| formula | symmetry | system | theory | result |
|---|---|---|---|---|
| C10H6Tl2F4N4 | C2/m | at 1 GPa | r2SCAN+D3(BJ) | electron effective mass 1.85 electron masses |
| Pd2Sb | Cmc21 | - | r2SCAN+SOC | theoretical band gap 0.00 eV |